## CaHfRu6B4 in Pmmm, #47
r²SCAN results
states at the Fermi level: 0.58 per eV per atom

## NbCuZn in I4mm, #107
r²SCAN results
states at the Fermi level: 0.50 per eV per atom

## Ta3V8Al in R3m, #160
r²SCAN results
states at the Fermi level: 1.04 per eV per atom

## SrYMg2 in P4/mmm, #123
r²SCAN results
states at the Fermi level: 0.75 per eV per atom

## TeSeBr in Cmcm, #63
r²SCAN+rVV10 results
states at the Fermi level: 0.25 per eV per atom

## Pu2Ni4GaSi3 in P-4m2, #115
r²SCAN results
states at the Fermi level: 0.91 per eV per atom

## Sc2HfCu3 in Cmmm, #65
r²SCAN results
states at the Fermi level: 0.76 per eV per atom

## MoRuP in P-62m, #189
r²SCAN results
states at the Fermi level: 0.63 per eV per atom